monoclinic Ca2O8Ta2V [#15]
functional: r²SCAN+U shifted to the HSE06 gap
refractive index at 589 nm in a direction 22° from the a axis: 2.12
refractive index along the b axis at 589 nm: 2.17
index of refraction at 589 nm for light polarized 22° from the c-axis: 2.21

monoclinic F3GeTl [#11]
functional: r²SCAN+rVV10 shifted to the HSE06 gap
refractive index at 589 nm in a direction 29° from the a axis: 1.84
index of refraction at 589 nm for light polarized 13° from the c-axis: 1.85
refractive index along the b axis at 589 nm: 1.93